First-principles data

Within r²SCAN, the (100) surface of Nb2CoSi2 (space group C2/m) (8.4 Å film) is found to have a density of states within about 0.2 eV of the Fermi level of 0.585 states/eV per atom.
a CsMgTlTe2(010) slab (space group #12) (4.7 Å film) was studied in r²SCAN, where its electron affinity equals 1.5 eV.
Within r²SCAN, an Y2HfGa2(100) slab (space group #127) (14.5 Å film) is found to have a surface energy of 1.7 J/m².
Within HSE, a V3C2(010) slab (space group #63) (18.6 Å film) (remark: doubtful: it includes the strain energy of another functional's geometry) is found to have a surface energy of 4.0 J/m².
CdSnS2 (space group #186) was studied in PET-MAD-S 1.6 (machine-learned potential), where its volume equals 27 Å³ per atom.
Within r²SCAN, Zn_Al (site 2 of 4) in kyanite (Al2SiO5) (1 in 8) is found to have a calculated widest gap near the Fermi level of 5.870 eV and a calculated gap between filled and empty levels of 0.107 eV. Experiment gives undoped Al2SiO5 (kyanite, P-1) a band gap of 9.4 eV (300 K, normal-incidence specular reflectance).
La_Sr in ordered Sr0.125Ca0.875 (space group #225) (1 in 4) was studied in HSE, where its density of states within about 0.4 eV of the Fermi level equals 0.962 states/eV per atom.
A neutral O interstitial in Zn3S2Se (space group I-4m2) (30-atom cell) was studied in HSE, where its calculated widest gap near the Fermi level equals 2.892 eV and its calculated gap between filled and empty levels equals 2.892 eV.
Within HSE06+D3(BJ), an ultrathin sheet of ordered MoSSe0.5Te0.5 (space group #6) (3 layers) is found to have a calculated smallest direct gap of 0.603 eV.
The (110) surface of K2LaO6At (space group Fm-3m) (9.2 Å film) was studied in r²SCAN, where its electron affinity equals 5.2 eV.
Within HISS, a CsVSe3(110) slab (space group #20) (6.5 Å film) is found to have an electron affinity of 4.1 eV.
Within r²SCAN, In_Hg in MgHg2S3 (space group #44) (1 in 10) is found to have a substitution energy of -0.5 eV.
PtCuGa4 (space group #123) was studied in WC, where its density of states within about 0.2 eV of the Fermi level equals 0.316 states/eV per atom.
Within r²SCAN, Ag substituting for Ca (8-fold site) in Ca4IrO6 (space group R-3c) (1 in 16) is found to have a net spin moment of the cell of 5 μB and a largest spin moment on one atom of 0.649 μB.
Within r²SCAN+D3(BJ), a sheet of Sb2SSeI2 (space group Pm) (1 layer) is found to have a calculated smallest direct gap of 1.904 eV.
Neutral V_Ga (site 2 of 3) in ordered In0.4Ga0.6P0.8As0.2 (space group #8) (30-atom cell) was studied in r²SCAN, where its mean outward shift of the defect site's first shell of neighbours equals -0.106 Å and its largest shift of a host atom equals 0.144 Å.
Neutral V_As (site 4 of 5) in InGa6P2As5 (space group #8) (42-atom cell) was studied in HSE, where its calculated widest gap near the Fermi level equals 0.763 eV and its calculated gap between filled and empty levels equals 0.000 eV.
S substituting for O (next to 1 Cr, 2 Ni and 1 Zn) in ZnCrNiO4 (space group Imma) (1 in 16) was studied in HSE, where its substitution energy equals 2.3 eV.
Within r²SCAN, Ti_V (site 2 of 4) in CaV4O10 (space group #6) (1 in 8) is found to have a lattice constant a of 4.679 Å, a lattice constant b of 3.592 Å, a lattice constant c of 11.44 Å, a mean distance from the doped site to its nearest neighbour of 1.643 Å and a change in volume per atom of 0.003 %.
A (001) film of Pb2O3 (about 9 Å thick, with Ge for the outermost Pb) was studied in r²SCAN, where its calculated smallest direct gap equals 0.367 eV.
Within r²SCAN, NbTaW7 (space group #42) is found to have a density of 17.62 g/cm³, a mean distance to the nearest neighbour of 2.737 Å, a lattice constant a of 3.195 Å, a lattice constant b of 13.57 Å, a lattice constant c of 13.57 Å and a mean distance from W to its 8 nearest neighbours of 2.764 Å.
Bi substituting for Ge (next to 6 Te) in Sn2Ge4SeTe5 (space group Pm) (1 in 8) was studied in r²SCAN+SOC, where its calculated gap between filled and empty levels equals 0.000 eV.
Within LDA, a thin (110)-oriented layer of Ru3PtGeSi3 (about 11 Å thick, with Ga for the outermost Si) is found to have a calculated band gap of 0.0 eV.
Within r²SCAN, Zr2CoNi (space group P21/m) is found to have a density of states within about 0.2 eV of the Fermi level of 0.814 states/eV per atom.